Simulation summary

formula  functional  remark  log₁₀ of the valence-band hole concentration in cm⁻³  acceptor ionisation energy [eV]  log10 of the solubility limit in cm⁻³  dopant supersaturation [eV]
4H-SiC, doped with 10^20.45 cm⁻³ Al, grown at 2030 °C with anion share 1 and 10^−1 bar of hydrogen  Ours   (r²SCAN)  hydrogen from H2 or its compound with the anion, whichever gives it the lower chemical potential  20.45  0.160  20.50  -0.0476